Calculated properties

SCAN predicts that ordered Sc0.5In0.5N in Pmm2 (-0.75% biaxial strain in the (001) plane) has an electron band mass of 0.38 m0.
rev-vdW-DF2 gives ordered GeS0.25Se0.5Te0.25 in Pm (-2.25% uniaxial strain along [010]) an electron band mass of 0.26 m0.
r2SCAN meta-GGA predicts that SnSiO4 in I-4 has an electron band mass of 0.58 m0.
r2SCAN+D3(BJ) predicts that ordered In0.25Ga0.75Se in P3m1 has an electron band mass of 0.14 m0.
DFT-LDA predicts that K2AgBr3 in P-3m1 has an electron band mass of 0.32 m0.
rVV10 predicts that ordered Sn0.625Ge0.375O in Imm2 (+2.25% biaxial strain in the (001) plane) has an electron band mass of 0.30 m0.
DFT (PBEsol) predicts that Zn3SeTe2 in P3m1 has an electron band mass of 0.09 m0.
DFT (PBE) predicts that ZrSiC2 in P3m1 has an electron band mass of 0.52 m0.
r2SCAN meta-GGA predicts that GeZrO4 in P-4m2 has an electron band mass of 0.30 m0.
LDA+U predicts that Pb3SnTi2O9 in Cm (-1% uniaxial strain along [010]) (remark: doubtful: the cell may not be fully relaxed) has an electron band mass of 1.32 m0.
GLLB-SC predicts that Mg2PBr in P-6m2 (+1.5% shear strain between [1-100] and [11-20]) has an electron band mass of 0.33 m0.
DFT-LDA gives LiBiSe2 in P4mm (remark: doubtful: the gap is so narrow that the bands may be inverted) an electron band mass of 0.14 m0.
DFT (PBE) predicts that Sr4ZrO6 in R-3c (remark: doubtful) has an electron band mass of 1.44 m0.
LAK gives SrHfSe3 (strontium hafnium selenide) in Pm-3m an electron band mass of 0.25 m0.
DFT (PBE) gives MgZn3O4 in Pmm2 an electron band mass of 0.20 m0.
PBE+D3(BJ) predicts that Sb2S3 (antimony sulfide) in C2/m has an electron band mass of 0.23 m0.
DFT (PBEsol) predicts that SnGeSi10 in Cm (remark: doubtful: the gap is so narrow that the bands may be inverted) has an electron band mass of 0.27 m0.
Experimentally, unstrained SiC (4H, P63mc) has an electron mass of 0.36 m_e (conductivity). DFT (PBEsol) gives 4H-silicon carbide (+2.4% uniaxial strain along [1-100]) (remark: doubtful: the result may have an error that comes from the set-up or the analysis) an electron band mass of 0.34 m0.
DFT-LDA predicts that ordered Ge1.5Si1.5N4 in Pm (+1.5% shear strain between [100] and [010]) has an electron band mass of 0.39 m0.
WC gives KScHg2F8 in Cm an electron band mass of 0.80 m0.
DFT (PBEsol) gives InGa2Al3N6 in P3m1 an electron band mass of 0.25 m0.
r2SCAN meta-GGA predicts that Sn2HfSiO8 in R3m has an electron band mass of 0.70 m0.
Measurements on SnS (Pnma) find an electron mass of 0.45 m_e (orthorhombic, density-of-states). rVV10 gives alpha-SnS in Pnma an electron band mass of 0.22 m0.
DFT (PBEsol) gives ZnGeTi2O6 in R3 (-2% biaxial strain in the (0001) plane) an electron band mass of 1.56 m0.